Simulation summary

Calculations on the recoil ejection of HCl from the surface of rearranged form of amorphous SiO2 with free OH, then modified (added HCl: 2.8 per nm²) (kick along the outward normal to the group HCl as a whole, which has no covalent bonds to the surface and whose Cl lies 1.35 Å below the highest atom, 1.45 nm² cell at 0 K, one trajectory after a recoil of 0.7143 eV) with r²SCAN molecular dynamics (remark: a learned potential made the glass) yield a magnetization integrated over the atomic spheres of the HCl at 26.8 fs of 0.00 μ_B, a magnetization integrated over the atomic spheres of the HCl at 53.8 fs of 0.00 μ_B, a magnetization integrated over the atomic spheres of the HCl at 83.8 fs of 0.00 μ_B, a magnetization integrated over the atomic spheres of the HCl at 115.3 fs of 0.00 μ_B, a magnetization integrated over the atomic spheres of the HCl at 149.8 fs of 0.00 μ_B and a magnetization integrated over the atomic spheres of the HCl at 187.3 fs of 0.00 μ_B.